Calculated properties

LDA run on LaIr2Ge2 (P4/nmm), (100) surface, 6.4 Å film finished: E_vac − EF = 4.2 eV